Cl6PuZn in #162
functional: r2SCAN+rVV10 shifted to the HSE06 gap
long-wavelength refractive index: 1.86
high-frequency dielectric constant ε∞: 3.46
real refractive index (589 nm): 1.91
long-wavelength refractive-index anisotropy: 0.147
Δn(589 nm): 0.178
direct-transition absorption onset at α = 1 × 10⁴ cm⁻¹: 2.71 eV

As2CaO6Pb2 in #12
functional: r2SCAN
Pb 6s PDOS per atom integrated over occupied states: 1.8
lead 6s band centre (filled states only, valence band top at zero): -6.59 eV
Pb 6p PDOS per atom integrated over occupied states: 1.1
lead 6p band centre (filled states only, valence band top at zero): -3.77 eV
As 4s PDOS per atom integrated over occupied states: 1.2
arsenic 4s band centre (filled states only, valence band top at zero): -7.75 eV

AcITl in #164
functional: r2SCAN+rVV10
electron effective mass m*: 0.60 m₀

AuBiBr6 in #2
functional: r2SCAN+rVV10
mean Bi Bader volume: 21.3 Å³
mean Au Bader volume: 23.0 Å³
mean Br Bader volume: 33.9 Å³